Simulation summary

[r2SCAN] Cu3Pt2Zn8 [C2/m]: volume = 15 Å³ per atom
[r2SCAN] GeNa5P3 [P21/c]: elastic constant (C46) = -0.8 GPa
[r2SCAN] Ba2CaO8P2 [C2/m] (remark: elastically unstable): elastic constant (C46) = -10.3 GPa
[r2SCAN] CaIrLa2Y [P4/mmm]: mean Bader charge (Ca) = 0.72 e, mean Bader charge (La) = 0.73 e, mean Bader charge (Y) = 0.61 e, mean Bader charge (Ir) = -2.79 e
[r²SCAN+U+rVV10 shifted to the HSE06 gap] Cl6CrNaPb [P-31c]: onset of direct absorption at 1 per μm = 3.31 eV, computed onset above band gap = 0.06 eV, onset of direct absorption at 10 per μm = 4.83 eV, direct absorption at 589 nm = 0.00 per μm, efficiency of an ideal solar cell 0.5 μm thick by direct absorption = 1.5 %
[r²SCAN+U+rVV10] BiCl6CrCs [C2]: sizes of spin moments (with spin-orbit coupling, Cr) = 3.45 μB, net spin moment (with spin-orbit coupling) = 4.00 μB per formula unit
[HSE06] CsGdO2 [P63/mmc]: computed band gap = 4.2 eV
[r2SCAN] BaPdO2 [P4/mmm]: states at the Fermi level per eV per atom of its element (Ba 5d) = 0.029, states at the Fermi level per eV per atom of its element (Pd 4d) = 0.69, states at the Fermi level per eV per atom of its element (O 2p) = 0.37
[r2SCAN] Ba2CuNi4Si4 [C2/m]: elastic constant (C44) = 43.1 GPa, elastic constant (C55) = 29.9 GPa, elastic constant (C66) = 20.9 GPa, elastic constant (C15) = -4.1 GPa, elastic constant (C25) = -12.0 GPa, elastic constant (C35) = 6.7 GPa
[r2SCAN] IrSnGe [F-43m] (remark: metallic, and in good metals electrons carry most of the heat): bulk over shear modulus = 5.50, longitudinal sound speed = 3.98 km/s, transverse sound speed = 1.52 km/s, mean sound speed = 1.73 km/s, Debye temperature = 191 K, minimum lattice thermal conductivity = 0.54 W/(m K)
[r²SCAN+rVV10] As3Cs3Sc2 [P21/m]: mean electron effective mass = 2.20 electron masses
[r2SCAN] InPd2Sc2 [P4/mbm]: formation energy = -0.9 eV per atom